{"formula": "orthorhombic Ti5Al2B4", "sg": "Immm, orthorhombic", "xc": "DFT (r2SCAN)", "net spin moment [Bohr magnetons per atom]": 0.0}
{"formula": "orthorhombic Mg2(BO3)F", "sg": "Pnma, orthorhombic", "xc": "PBE0", "formation energy from the elements [eV per atom]": -3.0}